Computed values

When ordered Sr0.5Ca0.5CrBi2 (space group #99) is calculated with SevenNet-0 (machine-learned potential) (remark: not the ground state), the energy of formation is -0.21 eV per atom.